Calculated properties

bare MgO(100) surface, surface Mg atom (bonded to 5 O, and to Cl of the adsorbate; 0.1 Å above the adsorbate-free surface's top heavy atom) beside the adsorbed product of the step TiCl4 → TiCl3* + Cl*, adsorbed at a surface density of 0.71 × 10¹⁴ per cm² / PBEsol ΔSCF on r2SCAN+rVV10 geometries (remark: its lab check passed, but had no case like this; its calibration, in a metal, may not carry over; the product may have lower forms) / Mg 2p3/2 core-level binding energy (CLBE, from the surface's pre-adsorption vacuum level, aligned to one measured peak): 53.77 eV